## freestanding (100)-oriented ZrO2 thin film 6 cation layers thick, cut from the ferroelectric orthorhombic Pca2_1 phase, c as the polar axis, lateral cell dimensions optimized, areas of the unrelaxed slab, no adsorbates
r2SCAN+rVV10 results
remark: this method missed its lab check; the film left that phase as it relaxed, and what it became depends on the search
deviation of the cation interplanar spacing d_1,2 from its bulk value (planes indexed from the surface, averaged over the two film surfaces): -7.2 %
deviation of the cation interplanar spacing d_2,3 from its bulk value (planes indexed from the surface, averaged over the two film surfaces): 8.7 %
deviation of the cation interplanar spacing d_3,4 from its bulk value (planes indexed from the surface, averaged over the two film surfaces): -7.8 %

## freestanding (010)-oriented Hf0.5Zr0.5O2 thin film 6 cation layers thick, cut from the ferroelectric orthorhombic Pca2_1 phase, c is the polar axis, cation planes alternate between Hf and Zr, top and bottom surfaces each carry 2 excess O as peroxide per cell (27 Å²)
r2SCAN+rVV10 results
remark: not checked against measurements
interlayer relaxation between cation layers 1 and 2 relative to the bulk (numbered from the surface with the higher vacuum level): 0.4 %
interlayer relaxation between cation layers 2 and 3 relative to the bulk (numbered from the surface with the higher vacuum level): -0.1 %
interlayer relaxation between cation layers 3 and 4 relative to the bulk (numbered from the surface with the higher vacuum level): 0.4 %
interlayer relaxation between cation layers 4 and 5 relative to the bulk (numbered from the surface with the higher vacuum level): -0.5 %
interlayer relaxation between cation layers 5 and 6 relative to the bulk (numbered from the surface with the higher vacuum level): 4.1 %